Computed values

Crystal; System; Method; Remark; Result
SiO₂(101) surface in the α-cristobalite phase with a silanol number of 4.9 OH/nm² (single silanols); etch step (*O)3SiH + HF(g) + H2O(g) → (*O)3SiF + H2(g) + H2O(g) (HF replacing H, with H2O as the proton's relay), 1.63 nm² cell; HSE06-D3(BJ)//r²SCAN+rVV10 with a CCSD(T) cluster correction; r2SCAN+rVV10 missed its lab check on barriers; "reaction barrier measured from the adsorbed initial state 1.57 eV; transition-state energy relative to the separated reactants 0.37 eV; reverse activation barrier with respect to the adsorbed final state 2.52 eV"
silicon (100)-(2×1) with a single chlorine on each dimer atom; etch step (*Si)2(*SiCl)Si• + C2F6(g) → (*Si)2(*SiCl)SiF + CF3(CF2)(g) (the dangling bond taking F from C2F6), 1.18 nm² cell; RPBE//r²SCAN+rVV10; "r2SCAN+rVV10 missed its lab check on barriers; semilocal DFT tends to lower or remove radicals' barriers"; "reaction barrier with respect to the adsorbed reactant 0.93 eV; transition-state energy relative to the separated reactants 1.14 eV; reverse barrier height referenced to the adsorbed products 1.45 eV; overall barrier height with desorption, max(Ej − Ei) for state j after state i 1.14 eV"
amorphous Si3N4 with 4.3 NH2 and 4.3 NH per nm²; "reaction C2H7ClNSi* + H* → C2H8ClNSi at a full inhibitor layer of dichlorodimethylsilane (bound by SiMe2Cl2 + H* → SiC2H6Cl* + HCl; 2.6 per nm²), 1.16 nm² cell"; r²SCAN+rVV10; "this method missed its lab check on layers' densities and losses; its edge-sharing tetrahedra may be unusually reactive; one patch of a glass that a learned potential made; the products lie above the transition state; the slab has a lower form"; activation energy 2.40 eV
clean monoclinic HfO₂(1̄11); reaction HfCl4 → HfCl3* + Cl* (dissociative adsorption), 1.31 nm² cell; rev-vdW-DF2//r²SCAN+rVV10; "r2SCAN+rVV10 missed its lab check on barriers; a lower path may exist"; "activation energy with respect to the adsorbed reactant 0.74 eV; transition-state energy relative to the separated reactants -2.15 eV; reverse reaction barrier 0.41 eV"
bare molybdenum(110); "reaction Mo(CO)6 → Mo(CO)6* (between the inhibitors) at a full inhibitor layer of butylamine (bound by BuNH2 → C4H10N* + ½ H2; 5.9 per nm²), less one molecule per cell,, 1.54 nm² cell"; rev-vdW-DF2//r²SCAN+rVV10; "not checked against measurements; its electronic state is in doubt; the top may be a constrained point on the way into the layer"; energy barrier with respect to the adsorbed state 1.86 eV
otherwise H-terminated Si(110); reaction CH3* + H* → CH4(g) (recombinative desorption) at two top atoms that surface each other across a trough (Si-CH3 and Ge-H), 1.25 nm² cell; RPBE//r²SCAN+rVV10; r2SCAN+rVV10 missed its lab check on barriers; "activation barrier (from the start of the path) 2.49 eV; reverse activation barrier Ea,r with respect to the adsorbed products 1.22 eV"
bare W(110); "reaction C4H9* → C4H8 + H* at a full inhibitor layer of butanethiol (bound by BuSH → C4H9* + S* + ½ H2; 2.7 per nm²), 1.48 nm² cell"; RPBE//r²SCAN+rVV10; r2SCAN+rVV10 missed its lab check on layers' densities and losses; "activation energy 0.37 eV; reaction energy to the adsorbed products 0.15 eV; reaction energy to the separated products -0.12 eV; energy required to desorb the gaseous product -0.27 eV"
YF3(010); ligand transfer F* + AlCl(CH3)2 → CH3* + AlFCl(CH3), which hands CH3 to a top Y atom (originally bonded to 8 F), 1.66 nm² cell; ωB97M-V//r²SCAN+rVV10; "r2SCAN+rVV10 missed its lab check on barriers; a higher saddle may lie on the way; a lower path may exist"; "reaction barrier with respect to the adsorbed reactant 1.51 eV; transition-state energy relative to the separated reactants -0.05 eV; reverse barrier height referenced to the adsorbed products 1.13 eV; overall barrier height with desorption, max(Ej − Ei) for state j after state i 2.52 eV"